Simulation summary

With SCAN, we obtain for ordered Sn0.125Si0.375Ge0.5 (space group Cm, no. 8) (Cm order with 46% unlike pairs) (remark: doubtful: it includes the strain energy of another functional's geometry) a relative energy vs. the Cm ordering with 42% heteroatomic pairs of -7.223 meV per atom.